Simulation summary

At the rVV10 level, SnZrSe3Te (P3m1) shows a density of states within about 0.2 eV of the Fermi level of 0.146 states/eV per atom, a shear modulus (Hill average) of 17.00 GPa, a Young's modulus (Hill average) of 43.52 GPa, an elastic constant C11 of 85.92 GPa, an elastic constant C12 of 25.06 GPa and an elastic constant C13 of 15.61 GPa.

According to HSE06, Sc2RuIn (No. 123) (pressurized to 3 GPa) (remark: without LO-TO splitting) has a highest zone-center phonon of 320 cm⁻¹.

At the PET-OMAD-S+D3(BJ) (machine-learned potential) level, Ga5Al2PAs6 (R3m) shows a bulk modulus of 73 GPa.

According to r2SCAN+rVV10, Sn6SiC (No. 156) has a density of states within about 0.2 eV of the Fermi level of 0.249 states/eV per atom.